{"formula": "Bi₂PdHfO₆", "sg": "P1", "xc": "r²SCAN+rVV10", "density [g/cm³]": 9.04, "energy above competing phases [meV/atom]": 163, "cohesive energy [eV/atom]": 5.13}
{"formula": "ScOsO₄", "sg": "P2₁2₁2", "xc": "r2SCAN", "density [g/cm³]": 7.35, "energy above competing phases [meV/atom]": 17, "cohesive energy [eV/atom]": 6.16}
{"formula": "ScVGe", "sg": "I4/mmm", "xc": "r2SCAN", "density [g/cm³]": 5.26, "energy above competing phases [meV/atom]": -20, "cohesive energy [eV/atom]": 4.90, "states at Fermi level [per eV per atom]": 0.46}
{"formula": "Rh₂GeS₅", "sg": "P1̄", "xc": "r²SCAN+rVV10", "density [g/cm³]": 5.03, "energy above competing phases [meV/atom]": 63, "cohesive energy [eV/atom]": 4.38, "states at Fermi level [per eV per atom]": 0.05}
{"formula": "Co₂PtSn", "sg": "I4̄m2", "xc": "r2SCAN", "density [g/cm³]": 12.34, "energy above competing phases [meV/atom]": 266, "cohesive energy [eV/atom]": 4.64, "states at Fermi level [per eV per atom]": 0.44}
{"formula": "NiS", "sg": "P63/mmc", "xc": "r2SCAN", "density [g/cm³]": 5.37, "energy above competing phases [meV/atom]": 19, "cohesive energy [eV/atom]": 4.27, "observed": "NiS (phase not stated): density 5.6 g/cm³, cohesive energy 797 kJ/mol (heats of formation)"}
{"formula": "CaMnGeO4", "sg": "Pnma", "xc": "r²SCAN+U+rVV10", "density [g/cm³]": 4.13}
{"formula": "Ti4O3N2", "sg": "Immm", "xc": "r2SCAN", "density [g/cm³]": 4.92, "energy above competing phases [meV/atom]": 4, "cohesive energy [eV/atom]": 6.71, "states at Fermi level [per eV per atom]": 0.36}
{"formula": "La₂InGaO₆", "sg": "P2₁/c", "case": "no spin", "xc": "r²SCAN+U", "density [g/cm³]": 7.12}
{"formula": "Y₂C₃Te", "sg": "C2/m", "case": "no spin", "xc": "r²SCAN+rVV10", "density [g/cm³]": 4.96, "cohesive energy [eV/atom]": 6.43}
{"formula": "MgMo₂O₇", "sg": "R3̄", "xc": "r2SCAN", "density [g/cm³]": 2.87, "energy above competing phases [meV/atom]": 15, "cohesive energy [eV/atom]": 5.59}
{"formula": "Y₂PtSe₄", "sg": "P2₁/c", "xc": "r²SCAN+rVV10", "density [g/cm³]": 6.80, "cohesive energy [eV/atom]": 5.28}
{"formula": "Mg₂Ti(CN₂)N₂", "sg": "C2/m", "xc": "r²SCAN+rVV10", "density [g/cm³]": 3.43, "energy above competing phases [meV/atom]": 30, "cohesive energy [eV/atom]": 5.61}
{"formula": "In₂SbTe₂", "sg": "Cm", "xc": "r²SCAN+rVV10", "density [g/cm³]": 5.67, "energy above competing phases [meV/atom]": 35, "cohesive energy [eV/atom]": 2.94}
{"formula": "Cd₇Fe₂₃O₄₀", "sg": "P1", "xc": "r²SCAN+U", "density [g/cm³]": 5.55, "energy above competing phases [meV/atom]": 23}
{"formula": "Nd₂Pd₂Pb", "sg": "P4/mbm", "xc": "r2SCAN", "density [g/cm³]": 9.74, "states at Fermi level [per eV per atom]": 0.548}
{"formula": "CsFeO₂", "sg": "P2₁", "xc": "r2SCAN", "density [g/cm³]": 4.56, "energy above competing phases [meV/atom]": 67, "cohesive energy [eV/atom]": 4.48}
{"formula": "Rb₂CoO₃", "sg": "Cmce", "xc": "r2SCAN", "density [g/cm³]": 4.07, "energy above competing phases [meV/atom]": -30, "cohesive energy [eV/atom]": 3.93}
{"formula": "Bi₂NbO₅", "sg": "P1̄", "xc": "r²SCAN+rVV10", "density [g/cm³]": 8.24, "energy above competing phases [meV/atom]": 31, "cohesive energy [eV/atom]": 5.28, "states at Fermi level [per eV per atom]": 0.03}
{"formula": "CuPdTe₃", "sg": "P3̄m1", "xc": "r²SCAN+rVV10", "density [g/cm³]": 7.55, "energy above competing phases [meV/atom]": 3, "cohesive energy [eV/atom]": 3.45, "states at Fermi level [per eV per atom]": 0.42}
{"formula": "Mo₂Mn₂CuAl₂B₂", "sg": "Cmmm", "xc": "r2SCAN", "density [g/cm³]": 6.67, "energy above competing phases [meV/atom]": 66, "cohesive energy [eV/atom]": 4.92, "states at Fermi level [per eV per atom]": 0.31}
{"formula": "CoGa₆O", "sg": "P4̄", "xc": "r2SCAN", "density [g/cm³]": 6.50, "energy above competing phases [meV/atom]": 117, "cohesive energy [eV/atom]": 3.49, "states at Fermi level [per eV per atom]": 0.29}
{"formula": "GaCl₂F", "sg": "C2/m", "xc": "r²SCAN+rVV10", "density [g/cm³]": 3.21, "energy above competing phases [meV/atom]": 46, "cohesive energy [eV/atom]": 3.48}
{"formula": "Mg₄BeSi₅F₃₀", "sg": "P1", "xc": "r2SCAN", "density [g/cm³]": 3.15, "energy above competing phases [meV/atom]": 29, "cohesive energy [eV/atom]": 5.05}
{"formula": "NiAl₃Ge₃", "sg": "P3̄m1", "xc": "PBEsol", "density [g/cm³]": 4.46, "states at Fermi level [per eV per atom]": 0.20}
{"formula": "NaSrAuHgAs₂", "sg": "Pmma", "xc": "r²SCAN+rVV10", "density [g/cm³]": 7.43, "energy above competing phases [meV/atom]": 27, "cohesive energy [eV/atom]": 2.96}
{"formula": "LiFeV₂O₇", "sg": "Cc", "xc": "r²SCAN+U", "density [g/cm³]": 3.21, "energy above competing phases [meV/atom]": 11}
{"formula": "PbLa₂ThW₄O₁₄", "sg": "C2/m", "xc": "r²SCAN+U", "density [g/cm³]": 9.27, "energy above competing phases [meV/atom]": 99}
{"formula": "In7Si", "sg": "P21/m", "xc": "r2SCAN", "density [g/cm³]": 6.57, "cohesive energy [eV/atom]": 2.68, "states at Fermi level [per eV per atom]": 0.34}
{"formula": "LaFe₄Sb₁₂", "sg": "Im3̄", "xc": "r2SCAN", "density [g/cm³]": 7.84, "energy above competing phases [meV/atom]": 46, "cohesive energy [eV/atom]": 3.26, "states at Fermi level [per eV per atom]": 0.23}
{"formula": "RhSbTeO6", "sg": "P-1", "xc": "r²SCAN+rVV10", "density [g/cm³]": 6.94, "energy above competing phases [meV/atom]": 24, "cohesive energy [eV/atom]": 4.39}
{"formula": "Hf₂TiO₅", "sg": "P1̄", "xc": "r²SCAN+U", "density [g/cm³]": 8.41, "energy above competing phases [meV/atom]": 113}